At the RPBE on rescaled rev-vdW-DF2 geometries level, a substitutional Rh impurity at a lattice site 2.1 Å beneath the (110) surface of Mo (remark: the same calculation in rev-vdW-DF2 missed its lab check on pure metals) shows a formation energy of substitutional Rh on the Mo site (referenced to the elemental solids) of 0.55 eV and an energy of segregation from the corresponding site 4.4 Å deep to this site (negative if favorable) of 0.02 eV.
At the rev-vdW-DF2//r²SCAN+rVV10 level, the etch step HF(g) → F (on 1 W) + H (on 3 W) (HF breaking its H-F bond) on bare WC(0001), ending in W (0.88 nm² cell) (remark: not checked against measurements) shows an adsorption energy of the reactant in the initial state, negative when bound of -0.36 eV and a reaction energy referenced to the separated reactants of -1.90 eV.